First-principles data

ωB97X-D3(BJ) predicts that gaseous InH2F⁻ (doublet, anion of: fluorodihydridoindium) has a zero-point vibrational energy of 0.315 eV.

PBEsol on HSE06 geometries predicts that interstitial silicon in zinc-blende Si0.5Ge0.5 (an ordered alloy, charge -1, spin 1/2, about C1 symmetry, nucleus: Si with 4 Ge at 2.38 to 2.40 Å, 5.17 Å from the atom with the most spin, the lower in isotropic coupling's size of 2 such) (remark: the state is in doubt; probably depends on the cell's size) has an integrated spin magnetization in the atom's Voronoi volume of 0.011 electrons.

DFT-PBEsol gives an adsorbed antimony cluster of 4 atoms on the clean Ti-terminated TiN(111) surface (lowest-energy structure found, unreacted with the surface) (remark: the same calculation in r2SCAN+rVV10 missed its lab check; includes a change of the slab's own moment; the slab's magnetism may be an artefact) a cluster binding energy per atom vs. separated adatoms on the surface (positive = bound) of 0.07 eV, an E_(N−1) + E1 − EN (adsorbed clusters and isolated adatom) of 0.10 eV, an E_bind per atom, free-atom reference (positive = stable) of 5.11 eV and a fragmentation energy into adsorbed clusters of 2 and 2 atoms of 0.16 eV.

ωB97M-V//r²SCAN+rVV10 predicts that HfCl4 adsorbed on a full inhibitor layer of bis(dimethylamino)dimethylsilane (bound by SiMe2(NMe2)2 + H* → SiC4H12N* + C2H7N; 0.7 per nm²) on methylated a-SiO2 (SiOCH model) with 2.8 Si-CH3 and 1.4 OH per nm² (1.45 nm² supercell) (remark: not checked against measurements; one patch of a glass that a learned potential made; the slab may have a lower form) has an E_ads of the molecule (negative = bound) of -0.54 eV.

r²SCAN+rVV10 + harmonic transition-state theory on rescaled rev-vdW-DF2 geometries and vibrations predicts that inward migration of Cl at the RuAl(100) surface with Al termination (Cl coverage 1.4 atoms/nm², from the most stable surface site to the most stable subsurface site up to 2.15 Å deep) (remark: not checked against measurements; a lower route may have been missed; the saddle leads to a state with a displaced host atom) has a rate constant at 200 °C expressed as log₁₀(k/s⁻¹) of -78.2, a rate constant at 300 °C expressed as log₁₀(k/s⁻¹) of -62.5 and a rate constant at 400 °C expressed as log₁₀(k/s⁻¹) of -51.5.

transition-state theory on r²SCAN+rVV10 predicts that tetrakis(dimethylamido)titanium adsorbed on a full inhibitor layer of butanethiol (bound by BuSH → C4H9S* + ½ H2; 5.7 per nm²), less one molecule per cell, on bare Ru(0001) surface (1.57 nm² supercell) (remark: not checked against measurements; with estimated vibrations) has a log10 of the molecular desorption rate constant in s⁻¹ at 150 °C of 12.6.

DFT (r2SCAN) gives an O atom (bonded to 1 In, 1 Ga and 1 Zn; 3.00 Å from the defect) at interstitial H (charge +1; as a hydroxyl; nearest metals Zn at 2.4 Å, In at 2.6 Å, Zn at 2.6 Å, Zn at 2.8 Å and In at 2.9 Å) in a-InGaZnO4 at a low density of 5.24 g/cm³ (remark: not checked against measurements; a learned potential made the glass; without the cell's charged background, about 0.2 eV higher per unit of positive charge; with the core hole its sign may differ) an initial-state O 1s core-level binding energy shift relative to the O average in the defect-free film of 0.32 eV and an initial-state oxygen 1s core-electron binding energy minus that of the same atom without the defect of 0.28 eV.

DFT (r2SCAN) gives Sn migration by the vacancy mechanism in Ta2N (space group P-31m) (on Ta's site, paired with a vacancy of Ta) (remark: not checked against measurements; the host rearranges differently round the pair and the lone vacancy) a binding energy of the solute–vacancy pair (positive values mean binding) of 0.80 eV.

transition-state theory on RPBE with rev-vdW-DF2's prefactor gives one Ge adatom on pristine θ-TaN(0001) with Ta termination (remark: the same calculation in r2SCAN+rVV10 missed its lab check on barriers) a single-path hopping rate in the most favourable direction at 25 °C of 1.4e+07 s⁻¹, a single-path hopping rate in the most favourable direction at 100 °C of 1.6e+08 s⁻¹, a single-path hopping rate in the most favourable direction at 250 °C of 2.7e+09 s⁻¹ and a single-path hopping rate in the most favourable direction at 400 °C of 1.3e+10 s⁻¹.

ωB97M-V//ωB97X-D3(BJ) predicts that the gas-phase dissociative electron attachment e⁻ + SiMe2(NH2)2 → SiMe(NH2)2 + CH3⁻ (remark: not checked against measurements) has a 0 K thermochemical threshold energy of 3.98 eV.

r²SCAN-D4/SMD//B3LYP-D4 predicts that the aqueous cleavage of the Si-C bond of Si(OH)F2-CH3 (a cluster model of a low-k organosilicate) by acid hydrolysis with H3O⁺ (3 further explicit waters, etchant at 1 mol/L, associative path) (remark: this method missed its lab check; the change with temperature is unreliable; probably too high, as the hydronium must stay beside the bond) has a lg(k/s⁻¹) per bond from Eyring theory at 80 °C and c(etchant) = 1 mol/L of -14.1 and a lg(k/s⁻¹) per bond from Eyring theory at 160 °C and c(etchant) = 1 mol/L of -10.9.

r²SCAN+rVV10 predicts that the reaction SiH2Cl2(g) → SiHCl2* + H* (dissociative adsorption) at neighbouring atoms of two dimers in one row (bare Si and bare Si) on clean Si(001)-2×1 (2.36 nm² cell) has a zero-point correction to Ea from the adsorbed state of -0.04 eV, a ZPE correction to the transition state energy, referenced to the separated reactants of -0.04 eV and a zero-point correction to E_ads before reaction of 0.00 eV.

DFT-PBEsol predicts that Rh80P20 with an amorphous structure (amorphized by a melt-quench cycle) (remark: a learned potential made the glass) has a minimum P–P nearest-neighbour separation of 3.01 Å, a shortest P–Rh distance of 2.18 Å and a minimum Rh–Rh nearest-neighbour separation of 2.45 Å.

RPBE on r²SCAN geometries gives Ni on Si's site in MoSi2 (space group I4/mmm) (rich limits set by the pure elements or spontaneous vacancies, ignoring other compounds) (remark: not checked against measurements; may not be converged with the cell's size) a heat of solution of bulk nickel at the Mo-rich limit of 0.73 eV and a heat of solution of bulk nickel at the Si-rich limit of 1.42 eV.

r²SCAN+rVV10 on r²SCAN geometries gives an extra Ru atom in amorphous fluorosilicate glass (SiOF) with 7% F (+3 charge state, Fermi level at the middle of the gap, averaged over supercells using the most stable site in each) (remark: not checked against measurements; the glass is a bond-switching model) a formation energy with μ_Ru = E(bulk Ru) of 10.93 eV and an E_sol (ref. free Ru atom) of 4.26 eV.

r²SCAN + transition-state theory with r²SCAN vibrations gives the Cu vacancy on Al/Cu-terminated C2/m CuAl(100) (ideal cut, lowest-energy termination, cell with β = 125°) (remark: this method missed its lab check on pure metals' adatoms; a lower path may exist; this ideal face wouldn't be stable in equilibrium) a log10[Dd (cm²/s)] across [0-10] at T = 300 °C of -16.7.

transition-state theory on r²SCAN+rVV10 predicts that the reaction Ru(tmm)(CO)3 → Ru(CO)3* + tmm* (Ru(tmm)(CO)3 = tricarbonyl(trimethylenemethane)ruthenium) at a full inhibitor layer of benzotriazole (bound by benzotriazole → C6H4N3* + ½ H2; 4.7 per nm²) on bare Cu(111) surface (A = 1.48 nm², P = 10 Pa) (remark: not checked against measurements; a surface atom is drawn up, over an unknown barrier; from a constrained structure, not a true saddle; its electronic state is in doubt; with estimated vibrations) has a log₁₀ of the Arrhenius prefactor for the surface reaction starting from the adsorbed state, in s⁻¹, at 250 °C of 13.3 and a decadic logarithm of the rate coefficient in s⁻¹ for reaction out of the adsorbed state at 250 °C of -23.7.

detailed balance with unit sticking on r²SCAN+rVV10//rev-vdW-DF2 gives adsorbed SiH(CH3)3 on Mo(110) (remark: the same calculation in rev-vdW-DF2 missed its lab check on binding energies; some starts fell apart, so it may be short-lived) a common logarithm of the desorption rate coefficient k_des in s⁻¹ at 200 °C of 10.1, a common logarithm of the desorption rate coefficient k_des in s⁻¹ at 300 °C of 11.0 and a common logarithm of the desorption rate coefficient k_des in s⁻¹ at 400 °C of 11.6.

r²SCAN+rVV10 gives In-doped polar orthorhombic Hf0.5Zr0.5O2 (Pca2₁) with In on 12.5% of cation sites and charge-compensating vacancies on 3.12% of O sites (σ = 0, single SQS configuration, Hf14Zr14In4O62) an effective number of nearest neighbors of O of 3.4 and a mean O bond length of 2.139 Å.

hybrid DFT (HSE06) predicts that zinc incorporated on the zirconium sublattice in ordered Hf0.5Zr0.5O2 (space group Cmmm) (each chemical potential set to the energy per atom of the pure element) (remark: a hybrid suits this metal reservoir poorly; not checked against measurements) has a formation energy for EF in the middle of the band gap of 7.15 eV, an equilibrium charge state for a mid-gap Fermi level of -2 e, a defect formation energy ΔHD,q (q = +3, EF = EV) of 7.84 eV, a defect formation energy ΔHD,q (q = +2, EF = EV) of 8.63 eV and a defect formation energy ΔHD,q (q = -2, EF = EV) of 12.47 eV.

r²SCAN+rVV10 predicts that the reaction SiCl2(g) + H* → SiHCl2* (insertion in a surface bond) at a surface Si atom on H/Si(001)-(2×1) with one subsurface C atom under the active site (2.36 nm² surface cell) (remark: not checked against measurements) has an activation energy with respect to the adsorbed reactant of 0.40 eV, a transition state energy with respect to the isolated reactants of -0.16 eV, a reverse reaction barrier of 1.77 eV and an overall barrier height, largest energy difference between any state and a later, higher one of 0.40 eV.

r²SCAN+rVV10 gives pseudomorphic cobalt on zinc (0001) (2 ML) a work function of 4.85 eV, a closest film–substrate contact to Zn, first film layer of 2.57 Å, a Bader charge per atom in the first layer of 0.00 e, a layer-resolved Hirshfeld spin moment per atom of the top layer, absolute value of 1.90 Bohr magnetons and a top-layer d-band center, εd − EF of -1.67 eV.

CCSD(T)//ωB97X-D3(BJ) gives the reaction HfHF2(g) + e⁻ → HfF2⁺(g) + H(g) + 2e⁻ (remark: not checked against measurements) a 0 K thermochemical threshold energy of 10.66 eV.

TASK on r²SCAN geometries predicts that In-doped Si3Ge (P-4m2, 1.5×10²¹ cm⁻³, 12.5% of Ge sites substituted) (atomically ordered alloy, neutral dopants on a regular lattice, r2SCAN cell of the dopant-free crystal, SOC off) (remark: not checked against measurements) has an energy of the VBM above the Fermi level for the undoped host at the same hole concentration, assuming rigid bands of 0.479 eV and a density of states at the Fermi energy for a rigid-band model of the pristine host with equal hole density of 5.3e+21 per eV per cm³.